An S atom (bonded to H and C, and to Si of the surface) of intact adsorbed MeSH on dried amorphous SiO2, with strained, exposed Si and 1.4 free OH per nm² (coverage 0.69 per nm²) was studied in r2SCAN+rVV10 (remark: one small patch, and a learned potential made the glass; the surface is metastable, as it has a lower form), where its internuclear distance of the sulfur-hydrogen bond equals 1.34 Å, its internuclear distance of the sulfur-carbon bond equals 1.81 Å, its sulfur–silicon bond distance to the surface equals 2.33 Å and its height above the topmost non-hydrogen atom of the adsorbate-free surface equals 0.6 Å. The 12 O atoms (those within 4 Å of the defect) at an O vacancy (charge +2; the missing O was bonded to 1 In, 1 Ga and 1 Zn; nearest metals Ga at 2.1 Å, In at 2.5 Å, Zn at 2.5 Å, In at 3.3 Å and Ga at 3.4 Å) in low-density amorphous InGaZnO4 (4.75 g/cm³) was studied in r2SCAN (remark: not checked against measurements; a learned potential made the glass; without the cell's charged background, about 0.2 eV higher per unit of positive charge), where its average O 1s XPS binding-energy shift (initial-state approximation, referenced to the same atoms without the defect) equals 0.33 eV. Within optB88-vdW//r2SCAN+rVV10, the reaction AlMe3 → AlMe2* + Me* (AlMe3 = trimethylaluminium) at a full inhibitor layer of (dimethylamino)trimethylsilane (bound by SiMe3(NMe2) → SiC5H14N* + ½ H2; 1.9 per nm²), less one molecule per cell, on bare Ru(0001) (1.57 nm² cell) (remark: not checked against measurements) is found to have a reaction energy to the adsorbed products, relative to the separated reactants of -1.83 eV. The N_O–F_i pair in monoclinic HfO2 (space group #14) (charge -1, spin 1/2, on the O site with 3 Hf at a mean 2.08 Å, about C1 symmetry, nucleus: O with 4 Hf at 2.12 to 2.29 Å, 2.65 Å from the atom with the most spin) was studied in DD-PBE0 on HSE06 geometries (remark: this charge is never the stable one), where its a_iso(¹⁷O) equals -12.8 MHz, its A_dip(¹⁷O) (A∥ = A_iso + 2A_dip) equals -3.78 MHz, its ¹⁷O CQ equals -0.86 MHz and its net spin within the atom's Voronoi cell equals 0.022 electrons. Within r2SCAN ΔSCF on r2SCAN+rVV10 geometries, an O atom (bonded to H and C) of intact adsorbed acetic acid on bare Si(100), with buckled dimers (p(2×2)) (coverage 0.85 per nm²) (remark: not checked against measurements) is found to have a binding-energy shift ΔEb of the O 1s photoemission peak, taking O attached to both H and C in gas-phase AcOH as zero of -2.94 eV, an initial-state part of the O 1s shift (relative to O bonded to H and C in gaseous AcOH) of -0.46 eV and a final-state (screening) part of the O 1s shift (relative to O bonded to H and C in gaseous AcOH) of -2.48 eV.